Computed values

* Y₃Si (Pnma, no. 62), (010) facet, slab thickness = 13.6 Å: GGA-PBEsol electronic DOS in a window of about ±0.2 eV centered on the Fermi energy 1.236 states/eV per atom
* Ti₂IrSi₂ (C2/m, no. 12), (010) facet, slab thickness = 5.8 Å: r2SCAN+SOC electronic DOS in a window of about ±0.2 eV centered on the Fermi energy 0.959 states/eV per atom
* PtSi, (100) surface slab, approx. thickness 8 Å, Ge instead of the outermost Si: r²SCAN electronic DOS in a window of about ±0.2 eV centered on the Fermi energy 0.394 states/eV per atom
* ordered W₀.₅Mo₀.₅Pt₂, (110) surface slab, approx. thickness 8 Å, Ti instead of the outermost Mo: r²SCAN electronic DOS in a window of about ±0.2 eV centered on the Fermi energy 0.781 states/eV per atom
* RuIr₃ (R-3m, no. 166), (10-10) facet, slab thickness = 7.8 Å: GGA-PBEsol electronic DOS in a window of about ±0.2 eV centered on the Fermi energy 1.235 states/eV per atom
* PdGeSe₄ (P2/m, no. 10): HSE06+D3(BJ) electronic DOS in a window of about ±0.2 eV centered on the Fermi energy 0.119 states/eV per atom
* YbAl₂Ge₂, (0001) surface slab, approx. thickness 14 Å, Cd instead of the outermost Al: HSE (remark: doubtful) electronic DOS in a window of about ±0.2 eV centered on the Fermi energy 0.370 states/eV per atom
* YZnRhGe₂ (I-4m2, no. 119), (100) facet, slab thickness = 8.0 Å: HSE electronic DOS in a window of about ±0.2 eV centered on the Fermi energy 0.284 states/eV per atom
* TiMnRh₂ (P4/mmm, no. 123), (110) facet, slab thickness = 8.7 Å: GGA-PBEsol electronic DOS in a window of about ±0.2 eV centered on the Fermi energy 0.771 states/eV per atom, near-E_F spin polarization 13.81 %, largest local magnetic moment (spin contribution) 3.919 μB
* TaFeTe₂ (P3m1, no. 156): PBEsol+SOC electronic DOS in a window of about ±0.2 eV centered on the Fermi energy 0.553 states/eV per atom, largest local magnetic moment (spin contribution) 0.816 μB, max. abs. orbital moment on a single atom 0.029 μB
* AuZn₄Ga (P4/mmm, no. 123), (110) facet, slab thickness = 9.7 Å: HISS (remark: doubtful) electronic DOS in a window of about ±0.2 eV centered on the Fermi energy 0.220 states/eV per atom
* Ca₃PdZn₈ (C2/m, no. 12), (100) facet, slab thickness = 8.7 Å: GGA-PBEsol electronic DOS in a window of about ±0.2 eV centered on the Fermi energy 0.506 states/eV per atom
* MoNi2Si3 (R3m): GGA-PBEsol electronic DOS in a window of about ±0.2 eV centered on the Fermi energy 0.461 states/eV per atom
* AuZn5 (P-62m), (10-10) surface, 4.1 Å film: vdW-DF-C09 electronic DOS in a window of about ±0.2 eV centered on the Fermi energy 0.374 states/eV per atom
* CaAu₂Al (Pnma, no. 62), (100) facet, slab thickness = 7.5 Å: r²SCAN electronic DOS in a window of about ±0.2 eV centered on the Fermi energy 0.474 states/eV per atom
* TaMoSe₄ (Pm, no. 6), 2D sheet, 2L: HSE06+D3(BJ) electronic DOS in a window of about ±0.2 eV centered on the Fermi energy 0.353 states/eV per atom